Compound & System & Functional & Remark & Result \\
\hline
(3-aminopropyl)triethoxysilane adsorbed on α-cristobalite SiO2(101) with 2.4 OSiMe3 and 2.4 OH per nm² & molecularly adsorbed at 0.61 per nm² & ωB97M-V//r2SCAN+rVV10 & not checked against measurements; one of several forms of this termination & binding energy to the surface (negative if bound) -1.47 eV \\
SiMe3(NHSiMe3) adsorbed on 4H-SiC(0001), with one H on each top Si atom & molecularly adsorbed at 0.64 per nm² & r2SCAN+rVV10 & not checked against measurements & binding energy to the surface (negative if bound) -0.40 eV \\
Mo(CH2CHCH2)Cp(CO)2 adsorbed on Mo(110) precovered with 2.9 CH2CHCH2 per nm² & slab cell with a surface area of 1.75 nm² & r2SCAN+rVV10//rev-vdW-DF2 & the same calculation in rev-vdW-DF2 missed its lab check on clean surfaces; the layer rearranges into a higher form than its reference, and a lower one may exist; an adsorbed state may be short-lived; the search may have missed a lower arrangement of the layer & ΔE_ads (negative for stable adsorption) -2.86 eV \\
WOCl3 adsorbed on Si-terminated tetragonal WSi2(112) & - & optB88-vdW//rev-vdW-DF2 & the same calculation in rev-vdW-DF2 missed its lab check; the surface itself rearranges; some starts fell apart, so it may be short-lived & ΔE_ads (negative for stable adsorption) -3.04 eV; reaction energy to form it from solid tungsten and gaseous HCl, H₂O and H₂ -3.62 eV \\
Mo(NtBu)2(NMe2)2 adsorbed on hydroxylated anatase TiO2(001), with 4.7 terminal OH per nm² & molecularly adsorbed at 0.39 per nm² & r2SCAN+rVV10 & not checked against measurements; the real surface's reconstruction is left out & binding energy to the surface (negative if bound) -2.03 eV \\
WF₆ adsorption complex on clean Ru(0001) & molecularly adsorbed at 0.99 per nm² & rev-vdW-DF2 & the same calculation in r2SCAN+rVV10 missed its lab check & binding energy to the surface (negative if bound) -0.68 eV \\
AlEt3 adsorbed on bare Cu(111) & coverage 1.14 per nm², intact & vdW-DF2 & the same calculation in r2SCAN+rVV10 missed its lab check; counts from the monomer, though the vapour can be largely dimers & binding energy to the surface (negative if bound) -0.68 eV \\
Zr(NEtMe)4 adsorbed on Si(100)-(2×1), with one Cl on each dimer atom & molecularly adsorbed at 0.42 per nm² & RPBE-D3//r2SCAN+rVV10 & not checked against measurements; the gap nearly closes, so it's sensitive to the cell and method & binding energy to the surface (negative if bound) -0.60 eV \\
MoOCl₃/MoSi₂(10-11) (hexagonal phase, Si termination) & - & optB88-vdW//rev-vdW-DF2 & the same calculation in rev-vdW-DF2 missed its lab check; some starts fell apart, so it may be short-lived & ΔE_ads (negative for stable adsorption) -3.17 eV; reaction energy to form it from solid molybdenum and gaseous HCl, H₂O and H₂ -3.92 eV \\
adsorbed SH on hydroxylated alpha-Al₂O₃(0001), 15.3 bridging OH/nm² & molecularly adsorbed at 0.73 per nm² & RPBE-D3//r2SCAN+rVV10 & not checked against measurements & binding energy to the surface (negative if bound) -0.62 eV \\
atomic F adsorbed on bare C54-TiSi2(001) & adsorbate density 0.64 nm^-2 & rev-vdW-DF2 & not checked against measurements; the thin slab distorts; the surface is metastable, as it has a lower form & binding energy to the surface (negative if bound) -5.82 eV; adsorption energy referenced to half a gas-phase F₂ molecule -4.64 eV \\
Pt(MeCp)Me3 adsorbed on amorphous Si3N4 with 4.3 NH2 and 4.3 NH per nm² & coverage 0.86 per nm², intact & rev-vdW-DF2//r2SCAN+rVV10 & not checked against measurements; one small patch, and a learned potential made the glass; the surface is metastable, as it has a lower form & binding energy to the surface (negative if bound) -0.68 eV \\